Simulation summary

With r2SCAN-D4//PBE0-D3(BJ), we obtain for the gas-phase reaction CoCl2(SMe2) → CoCl2 + Me2S (remark: this method missed its lab check) a bond dissociation enthalpy at 298 K of 98.9 kJ mol⁻¹.
Calculations on [Al(C6H4O2)(OH)(H2O)3] in water (octahedral, singlet, ligand bound by 2 phenolic O; ligand, in any protonation state: catecholate) with B3LYP-D4/C-PCM with no outer waters yield a shortest bond length from Al to the ligand's phenolic O of 1.853 Å, a longest bond length from Al to the ligand's phenolic O of 1.859 Å, an Al–OH bond length of 1.788 Å, a shortest Al–OH2 bond length of 1.996 Å and a maximum Al–O(water) bond length of 2.043 Å.
Calculations on the aqueous conversion of [In(C4H5O4)(OH)(H2O)4]⁺ (octahedral, singlet, ligand bound by 1 carboxyl O, protonated at carboxyl O) to [In(C4H4O4)(H2O)5]⁺ (octahedral, singlet, ligand bound by 1 carboxyl O) (balanced by liquid water; ligand, in any protonation state: succinate) with ωB97M-V/SMD//B3LYP-D4 with no outer waters (remark: not checked against measurements) yield a standard Gibbs energy difference (products − reactants) at 25 °C of -3.6 kJ mol⁻¹.
Calculations on a freestanding (001)-oriented brookite (Pbca) TiO2 film 6 cation layers thick (planes indexed using lattice constants 9.2, 5.4, 5.1 Å, after adsorption of 5 HF on each face of the 50 Å² cell) with r2SCAN+rVV10 (remark: not checked against measurements) yield an average bond distance of surface fluorine coordinated by 1 cation of 1.82 Å, a mean net atomic charge from Bader analysis for surface fluorine bound to 1 cation of -0.67 e, a mean d(M–F_2c) at the surface of 1.99 Å, an average Bader charge of surface F_2c of -0.73 e, a mean d(M–O_2c) at the surface of 1.80 Å and an average Bader charge of surface O_2c of -1.03 e.
Calculations on the reaction SnFCl3(g) + e⁻ → SnFCl2⁺(g) + Cl⁻(g) + e⁻ with r2SCAN-D4//ωB97X-D3(BJ) (remark: not checked against measurements) yield a reaction threshold energy from thermochemistry at 0 K of 9.06 eV.
With transition-state theory on r2SCAN-D4//PBE0-D3(BJ), we obtain for the gas-phase reaction Zr(MeCp)(NMe2)3 → Zr(MeCp)H(NMe2)2 + MeN=CH2 (remark: not checked against measurements; the saddle lies below the separated products) a base-10 logarithm of the high-pressure limiting rate constant (in s⁻¹) at 200 °C of -8.3, a base-10 logarithm of the high-pressure limiting rate constant (in s⁻¹) at 300 °C of -4.7 and a base-10 logarithm of the high-pressure limiting rate constant (in s⁻¹) at 400 °C of -2.1.
Calculations on Au on the C site (Au_C) in 4H-SiC (4H, hexagonal carbon site, +1 charge state, defect density 1e20 cm⁻³, electron-phonon scattering neglected, isotropic average) with r2SCAN + T-matrix and Boltzmann transport (remark: this method missed its lab check on dopants that give free carriers; the defect's scattering is probably a little low) yield a lattice contribution to the thermal conductivity at 200 K of 91.0 W/m·K, a lattice contribution to the thermal conductivity at 400 K of 69.8 W/m·K and a lattice contribution to the thermal conductivity at 600 K of 57.0 W/m·K.
With HSE06 on r2SCAN geometries, we obtain for SiGe (F-43m) at a substitutional Al doping level of 7.3×10²⁰ cm⁻³ (Si-site dopant fraction x = 3.12%) (non-SOC calculation, ordered alloy host at its undoped r2SCAN lattice constants, periodic neutral impurity array) (remark: not checked against measurements) a Fermi level position below the VBM in a rigid-band model of the undoped host with the same number of holes of 0.291 eV and a DOS at the Fermi level in the rigid-band approximation (undoped host, same hole density) of 4e+21 per eV per cm³.